Computed values

the Al₅Ir₄Ti (110) surface (P4/mmm, tetragonal) (8.3 Å thin film) was studied in r²SCAN, where its calculated energy gap equals 0.0 eV.

BiIn₃Ag₂ (Fmm2, orthorhombic) was studied in HSE06, where its density of states N(E) averaged over approximately EF ± 0.4 eV equals 0.365 states/eV per atom.

A neutral iridium-site vacancy (V_Ir) in CuIrLa (C2/m, monoclinic) (36-atom host supercell) was studied in BLYP, where its density of states N(E) averaged over approximately EF ± 0.4 eV equals 0.578 states/eV per atom.

Within r²SCAN, CaB₂C₂ (I4/mcm, tetragonal) (remark: doubtful: two programs disagree under PBEsol) is found to have a me* of 0.64 mₑ.

Within HSE06, As substituting for N in LiBeN (P21/c) (1 in 16) is found to have a unit cell dimension a of 4.625 Å, a lattice parameter b of 4.836 Å, a c-axis length of 5.826 Å, an average bond length at the dopant site (3 nearest neighbors) of 2.154 Å and a volumetric strain based on volume per atom of 6.604 %.

Within r²SCAN, a (100) thin film of Pt₃Nb (~9 Å thick, outermost Pt replaced by Ni) is found to have a work function φ of 4.5 eV.

Within MACE-MPA-0 (machine-learned potential), I substituting for Br in rock-salt AgBr (Fm-3m) (1 in 16) is found to have a substitutional energy of 0.3 eV.

Substitutional tin on the germanium site (Sn_Ge) in VTiGe (P4/nmm, tetragonal) (substituted fraction x = 1/8) was studied in r²SCAN, where its density of states N(E) averaged over approximately EF ± 0.4 eV equals 0.594 states/eV per atom.

Within LDA, a (100) thin film of ZnAu₂Ca₂ (~11 Å thick, indexed on the ordered crystal's axes, outermost Ca replaced by Ba) is found to have a work function φ of 2.5 eV.

Within r²SCAN, substitutional tellurium on the arsenic site (Te_As) (site 2 of 5) in Ga₂In₂BAs₅ (Cm, monoclinic) (substituted fraction x = 1/15) is found to have a unit cell dimension a of 13.28 Å, a lattice parameter b of 4.067 Å, a c-axis length of 9.862 Å, a mean dopant–nearest-neighbour distance of 2.325 Å and a volumetric strain based on volume per atom of 2.321 %.

Cu₃SbSe₄ (Pmn2₁, orthorhombic) was studied in LDA, where its density of states N(E) averaged over approximately EF ± 0.4 eV equals 0.386 states/eV per atom.

Ni₆SiS₂ (I4mm, tetragonal) was studied in HSE06, where its density of states N(E) averaged over approximately EF ± 0.4 eV equals 0.381 states/eV per atom.

Within r²SCAN, InPt₄Sc₃ (R3̄m, rhombohedral) is found to have a mean atomic volume of 18 Å³ per atom.

the AgTaHf (101) surface (P4/nmm, tetragonal) (12.8 Å thin film) was studied in r²SCAN, where its work function φ equals 4.0 eV.

SnGaTe (R3̄m, rhombohedral) was studied in rVV10, where its density of states N(E) averaged over approximately EF ± 0.2 eV equals 0.157 states/eV per atom, its G_VRH equals 12.36 GPa, its aggregate Young's modulus Y (VRH) equals 32.28 GPa, its stiffness matrix element C11 equals 48.50 GPa, its stiffness matrix element C12 equals 20.88 GPa and its stiffness matrix element C13 equals 17.11 GPa.

In substituting for Mo (site 1 of 2) in BaMo6Te6 (P-6) (1 in 12) was studied in r²SCAN+D3(BJ), where its calculated widest gap in the density of states around EF equals 0.529 eV.